Calculated properties

MnFeGa2 in P4/mmm, (110) surface | r²SCAN+rVV10 | work function 4.14 eV
Rb3Ga2As2 in R-3m, (0001) surface | r²SCAN+rVV10 | work function 2.05 eV
Rh5Pt2 (103) in I4/mmm | DFT-r2SCAN | work function 4.91 eV
LiSrTl4 (100) in Cmcm | DFT-r2SCAN | work function 3.48 eV
V5Ge3 (110) in I4/mcm | DFT-r2SCAN | work function 4.75 eV
Fe7Ge (112) in I4/mmm | DFT-r2SCAN | work function 4.14 eV
Mn6RuRh (201) in P4/mmm | DFT-r2SCAN | work function 4.54 eV
SrCoGa4 in Pmma, (101) surface, no spin | DFT-r2SCAN | work function 3.40 eV
CaScBi (001) in P4/nmm | DFT-r2SCAN | work function 2.22 eV
L10 FePt (102) in P4/mmm | DFT-r2SCAN | work function 4.22 eV
ScTi2O5 in C2/c, (112) surface | DFT-r2SCAN | work function 3.95 eV
CaNiIn4 (010) in Cmcm, spin polarization neglected | DFT-PBEsol | work function 4.09 eV
C40 TaSi2 in P6422, (0001) surface | r²SCAN+rVV10 | work function 4.27 eV [measured: TaSi2 (P6222): work function 4.71 eV (298 K)]
SrPdIn2 in Cmcm, (112) surface | DFT-r2SCAN | work function 3.54 eV
LaCu2In2 (40-1) in C2/m | r²SCAN+rVV10 | work function 3.87 eV
YMg2In3 (110) in Pmmm | DFT-r2SCAN | work function 3.74 eV